Crystal, Symmetry, System, Theory, Remark, E_f [eV]
V6WGe, #200, "neutral tungsten monovacancy, 32-atom cell, from the pure elements", HSE06, doubtful: it includes the strain energy of another functional's geometry, 3.03